DFT results

## HfSeTe (space group P-3m1), sheet, 2 layers
r2SCAN+D3(BJ) results
average nearest-neighbor distance ⟨dNN⟩: 2.737 Å
height difference Δz between the highest and lowest atoms: 9.927 Å
mean interlayer distance: 6.768 Å

## Cr2GaC(11-20) surface (space group R-3m, #166), 8.5 Å thick layer
DFT (PBEsol) results
average nearest-neighbor distance ⟨dNN⟩: 2.087 Å
film thickness t from the outermost nuclear positions: 7.085 Å
shortest interatomic distance: 1.898 Å